Calculated properties

* In4As2NP (Cm), under uniaxial strain of +2% in the [001] direction: DFT (r2SCAN) distance from arsenic to the furthest atom in its first coordination sphere 2.721 Å, ⟨ε_⊥⟩ -0.582 %
* Sn7GeAs8Se8 (P2), external pressure of 2 GPa: r2SCAN+D3(BJ) distance from arsenic to the furthest atom in its first coordination sphere 2.637 Å, volume change -7.168 %
* Al3NPAs (Imm2), external pressure of 5 GPa: DFT (r2SCAN) distance from arsenic to the furthest atom in its first coordination sphere 2.357 Å, volume change -4.248 %
* Al5PAsSb3 (Imm2), at 1 GPa: DFT (r2SCAN) distance from arsenic to the furthest atom in its first coordination sphere 2.490 Å, volume change -1.487 %
* InAlAsSb (Pmm2), -1.2% (100) biaxial strain: DFT (r2SCAN) distance from arsenic to the furthest atom in its first coordination sphere 2.644 Å, (100) out-of-plane strain 0.794 %
* MoAs2 (C2/m), +0.8% (001) biaxial strain: DFT (r2SCAN) distance from arsenic to the furthest atom in its first coordination sphere 2.967 Å, (001) out-of-plane strain -0.498 %
* Li6YLuAs4 (C2/m), +3% biaxial strain in the (100) plane: hybrid DFT (HSE06) distance from arsenic to the furthest atom in its first coordination sphere 3.055 Å, (100) out-of-plane strain -1.002 %
* orthorhombic ZnAs, external pressure of 4 GPa: DFT (r2SCAN) distance from arsenic to the furthest atom in its first coordination sphere 2.624 Å, volume change -4.798 %
* IrAsTe (Pmn21), -1% (100) biaxial strain: DFT (r2SCAN) distance from arsenic to the furthest atom in its first coordination sphere 2.651 Å, (100) out-of-plane strain 0.689 %
* Al2In2PAs3 (C2/m), +2.4% (001) biaxial strain: DFT-PBEsol distance from arsenic to the furthest atom in its first coordination sphere 2.916 Å, (001) out-of-plane strain -1.753 %
* GaAl3PAs3 (Amm2), -3% (001) biaxial strain: DFT (r2SCAN) distance from arsenic to the furthest atom in its first coordination sphere 2.439 Å, (001) out-of-plane strain 2.738 %
* Cd2Ge2AsP3 (C2), under uniaxial strain of +2% in the [100] direction: hybrid DFT (HSE06) distance from arsenic to the furthest atom in its first coordination sphere 2.647 Å, ⟨ε_⊥⟩ -0.575 %
* AsNS2F6 (C2/m): r2SCAN+D3(BJ) distance from arsenic to the furthest atom in its first coordination sphere 1.743 Å
* AlIn3P2AsSb (P1), under uniaxial strain of +2% in the [010] direction: hybrid DFT (HSE06) distance from arsenic to the furthest atom in its first coordination sphere 2.683 Å, ⟨ε_⊥⟩ -0.661 %
* Sr4Au4As3P (Imm2), -1.5% biaxial strain in the (001) plane: hybrid DFT (HSE06) distance from arsenic to the furthest atom in its first coordination sphere 2.510 Å, (001) out-of-plane strain 0.888 %
* InGa2N2As (Imm2), -1.5% (001) biaxial strain: DFT (r2SCAN) distance from arsenic to the furthest atom in its first coordination sphere 2.556 Å, (001) out-of-plane strain 1.945 %
* In2Ga4NP4As (P1), -0.5% (100) biaxial strain: hybrid DFT (HSE06) distance from arsenic to the furthest atom in its first coordination sphere 2.635 Å, (100) out-of-plane strain 0.383 %
* InGa3Sb3As (Pmm2): DFT (r2SCAN) distance from arsenic to the furthest atom in its first coordination sphere 2.550 Å
* Cs2AuAs (Cmcm), external pressure of 8 GPa: DFT (r2SCAN) distance from arsenic to the furthest atom in its first coordination sphere 2.471 Å, volume change -21.85 %
* GaAlAsSb (Pmm2), external pressure of 1.5 GPa: DFT (r2SCAN) distance from arsenic to the furthest atom in its first coordination sphere 2.489 Å, volume change -2.236 %
* In4NAs3 (Amm2), -2.25% (001) biaxial strain: DFT (r2SCAN) distance from arsenic to the furthest atom in its first coordination sphere 2.686 Å, (001) out-of-plane strain 2.689 %
* InGa2AlAs4 (Pmm2), +1.6% biaxial strain in the (001) plane: hybrid DFT (HSE06) distance from arsenic to the furthest atom in its first coordination sphere 2.622 Å, (001) out-of-plane strain -1.496 %
* Sr3Al2As3P (C2), -1.2% uniaxial strain along [100]: hybrid DFT (HSE06) distance from arsenic to the furthest atom in its first coordination sphere 2.527 Å, ⟨ε_⊥⟩ 0.323 %
* Cu3AsTe2Se2 (C2), under uniaxial strain of +2% in the [001] direction: DFT (r2SCAN) distance from arsenic to the furthest atom in its first coordination sphere 2.672 Å, ⟨ε_⊥⟩ -0.759 %